- α-gallium mononitride, complex of a substitutional boron impurity at the gallium site and a substitutional zinc impurity at the gallium site, q = -1, point group C1: RPBE at r2SCAN's lattice smallest bond length r(B–N) at the defect centre 1.600 Å